Simulation summary

We ran rev-vdW-DF2 on SiH3SiH2 adsorbed on (CH3)3CN-precovered Mo(110) with 1.7 (CH3)3CN per nm² (1.75 nm² cell) and found that its Bader charge on the adsorbate (net) is -0.54 e, its ΔWF on adsorption is 0.03 eV and its highest harmonic wavenumber of the adsorbate is 2146 cm⁻¹.
When atomic N adsorbed on bare CoSi2(111), ending in a Si-Co-Si trilayer (coverage 0.91 per nm²) is calculated with r2SCAN+rVV10 (remark: a bond of the surface opens), the Bader charge on the adsorbate (net, positive for electron loss) is -2.24 e, the adsorbate-induced work-function shift, Δφ is -0.23 eV and the absolute value of the Hirshfeld magnetic moment on the adsorbate is 0.00 μ_B.
We ran rev-vdW-DF2 on c-C(CCH2)CHCH(O)CHCH/Ru(10-11) and found that its Bader charge on the adsorbate (net) is -1.25 e, its work function change upon adsorption at one adsorbate per 0.93 nm² is -0.94 eV and its highest harmonic wavenumber of the adsorbate is 3070 cm⁻¹.
We ran rev-vdW-DF2 on SiClN(C(CH3)(NCH(CH3)2))(CH(CH3)2) adsorbed on Ni/Si-terminated NiSi(111) (remark: the surface itself rearranges) and found that its Bader charge on the adsorbate (net) is -1.23 e, its work function change upon adsorption at one adsorbate per 1.54 nm² is -0.57 eV and its highest harmonic wavenumber of the adsorbate is 3050 cm⁻¹.
We ran r2SCAN+rVV10 on atomic Cl adsorbed on β-Si3N4(0001) with 6.0 F and 6.0 NH per nm² (coverage 0.67 per nm²) (remark: the gap nearly closes, so it's sensitive to the cell and method) and found that its Bader charge on the adsorbate (net, positive for electron loss) is -0.42 e, its adsorption-induced vacuum level shift is 0.75 eV and its absolute value of the Hirshfeld magnetic moment on the adsorbate is 0.44 μ_B.
We ran r2SCAN+rVV10 on HBr on alpha-cristobalite SiO2(101) bearing 4.9 surface Si-CH3 groups per nm² (coverage 0.61 per nm², intact) and found that its Bader charge on the adsorbate (net, positive for electron loss) is -0.02 e and its adsorption-induced vacuum level shift is 0.24 eV.
We ran rev-vdW-DF2 on MoI2 adsorbed on Mo/Si-terminated tetragonal MoSi2(110) and found that its Bader charge on the adsorbate (net) is -0.54 e, its work function change upon adsorption at one adsorbate per 1.25 nm² is 0.17 eV and its highest harmonic wavenumber of the adsorbate is 235 cm⁻¹.
We ran rev-vdW-DF2 on CH3N(CH3)CH2CHN(CH3)CH3 on the Si-terminated (111) surface of NiSi2 and found that its Bader charge on the adsorbate (net) is -0.53 e, its work function change upon adsorption at one adsorbate per 1.15 nm² is -1.20 eV and its highest harmonic wavenumber of the adsorbate is 3040 cm⁻¹.